DFT results

DFT-HSE06 predicts that Bi substituting for Al (site 1 of 2) in rhombohedral Al4C3 (space group R-3m) (1 in 28) (remark: doubtful: it includes the strain energy of another functional's geometry) has a substitution energy of 7.61 eV.
PET-MAD-S 1.6 (machine-learned potential) predicts that Ge substituting for Al (site 2 of 3) in InGaAl3N5 (space group Cm) (1 in 9) has a substitution energy of 2.48 eV.
DFT (LDA) predicts that Zn substituting for Li in CsLiHgTe2 (space group I-4m2) (1 in 5) (remark: doubtful: it includes the strain energy of another functional's geometry) has a substitution energy of 2.12 eV.
rVV10 gives Cl on a lattice site (Cl_I) (site 3 of 4) in I (space group C2, monoclinic) (1 in 24) a substitution energy of -0.22 eV.
DFT-PBEsol gives In-site Al (Al_In) in 2H-InAs (1 in 18) a substitution energy of -0.40 eV.
DFT-PBEsol predicts that vanadium-site Pt (Pt_V) in vanadium selenide VSe (space group Cmcm, orthorhombic) (1 in 16) (remark: doubtful) has a substitution energy of 1.56 eV.
DFT-r2SCAN gives As substituting for Si in Ge3Si (space group R-3) (1 in 16) a substitution energy of 0.05 eV.
DFT-r2SCAN predicts that As-site P (P_As) in ScBa2AsO6 (space group Fm-3m, cubic) (1 in 4) has a substitution energy of -1.58 eV.
DFT-PBEsol predicts that Pd-site Fe (Fe_Pd) in strontium zirconium palladium telluride SrZrPdTe3 (space group P21/m, monoclinic) (1 in 4) has a substitution energy of 1.37 eV.
PET-OMat-S (machine-learned potential) predicts that U-site Nb (Nb_U) in AlB2-type UB2 (1 in 12) has a substitution energy of 0.62 eV.
SOGGA gives Ir-site Fe (Fe_Ir) in titanium iridium oxide Ti3IrO (space group I4/mcm, tetragonal) (1 in 8) (remark: doubtful: it includes the strain energy of another functional's geometry) a substitution energy of 1.47 eV.
DFT-r2SCAN gives Al-site Si (Si_Al) (site 1 of 5) in scandium aluminum nitride ScAl5N6 (space group P3m1, trigonal) (1 in 20) a substitution energy of 1.96 eV.
DFT-HSE06 gives Sb-site Cd (Cd_Sb) (site 1 of 2) in GeSb2Te4 (space group R3m, rhombohedral) (1 in 8) (remark: doubtful: it includes the strain energy of another functional's geometry) a substitution energy of -0.57 eV.
DFT (LDA) gives Zn-site Au (Au_Zn) (site 1 of 4) in Zn4Hg2SeTe5 (space group P3m1, trigonal) (1 in 12) (remark: doubtful: it includes the strain energy of another functional's geometry) a substitution energy of 1.15 eV.
DFT-r2SCAN predicts that Si-site Ru (Ru_Si) in tantalum silicide TaSi2 (space group P3112, trigonal) (1 in 18) has a substitution energy of 1.60 eV.
DFT-PBEsol gives Hf-site Mn (Mn_Hf) in orthorhombic perovskite HfSrO3 (space group Pnma, orthorhombic) (1 in 8) a substitution energy of 5.66 eV.
PET-OMat-S (machine-learned potential) gives Ge substituting for Nb in ferroelectric LiNbO3 (space group R3c) (1 in 8) a substitution energy of 5.35 eV.
vdW-DF3-opt1 predicts that La-site Ba (Ba_La) in lanthanum ruthenium palladium silicide LaRuPdSi2 (space group I-4m2, tetragonal) (1 in 9) has a substitution energy of 1.45 eV.
r2SCAN+rVV10 predicts that Ni-site Li (Li_Ni) in Ni2GeO4 (space group Fd-3m, cubic) (1 in 8) (remark: doubtful: it includes the strain energy of another functional's geometry) has a substitution energy of -1.08 eV.
MACE-MPA-0 (machine-learned potential) predicts that Ir-site Mn (Mn_Ir) in europium iridium aluminum silicide EuIrAl4Si2 (space group P4/mmm, tetragonal) (1 in 4) has a substitution energy of 2.17 eV.
DFT (LDA) gives Al-site Ir (Ir_Al) in zincblende AlP (1 in 27) (remark: doubtful: it includes the strain energy of another functional's geometry) a substitution energy of 2.50 eV.
DFT (LDA) gives As-site Sb (Sb_As) in Ga4N3As (space group Pm, monoclinic) (1 in 4) (remark: doubtful: it includes the strain energy of another functional's geometry) a substitution energy of 1.94 eV.
DFT-PBEsol predicts that Ga-site Al (Al_Ga) in AgZnGa intermetallic (space group P3m1, trigonal) (1 in 9) has a substitution energy of -0.05 eV.
PET-OMat-S (machine-learned potential) predicts that Ge-site Cu (Cu_Ge) in L12 Ni3Ge (1 in 8) has a substitution energy of 1.43 eV.
PET-MAD-S 1.6 (machine-learned potential) gives Si substituting for Ga (next to 1 P and 3 Sb) in Ga4Al2P3Sb3 (space group Pm) (1 in 8) a substitution energy of 0.74 eV.
rVV10 gives P substituting for Se in Mo2SSeTe2 (space group P1) (1 in 6) a substitution energy of 0.94 eV.
DFT-r2SCAN predicts that Si-site Ni (Ni_Si) in B20 RuSi (1 in 16) has a substitution energy of 2.22 eV.
DFT-PBEsol predicts that Al-site Si (Si_Al) in Heusler AlPd2Sc (space group Fm-3m, cubic) (1 in 8) has a substitution energy of 0.40 eV.
DFT-HSE06 gives Cu-site Zn (Zn_Cu) in yttrium gold copper silicide Y2AuCuSi2 (space group P-6m2, hexagonal) (1 in 4) a substitution energy of 0.23 eV.
r2SCAN+SOC gives Ti-site Ta (Ta_Ti) in TiV5Sn2 intermetallic (space group P-4m2, tetragonal) (1 in 4) a substitution energy of 0.34 eV.
optB88-vdW predicts that Lu on a lattice site (Lu_Cr) in Cr (space group Im-3m, cubic) (1 in 32) (remark: doubtful: it includes the strain energy of another functional's geometry) has a substitution energy of 2.29 eV.
DFT-PBEsol gives Ra-site Cs (Cs_Ra) in SnHfSrRaO6 (space group F-43m, cubic) (1 in 4) a substitution energy of 4.76 eV.